| crystal | symmetry | system | theory | K0 [GPa] |
|---|---|---|---|---|
| Ru₃GaC | Pm3̄m | in the Co₃GaC lattice | r2SCAN | 702 |
| carbon ditelluride | Cmce | at 4 GPa | LDA | 27 |
| CeNiSi | P6₃/mmc | - | PET-OMat-S (machine-learned potential) | 99 |
| W₂IrCo₂Si₄ | P3m1 | - | r2SCAN | 217 |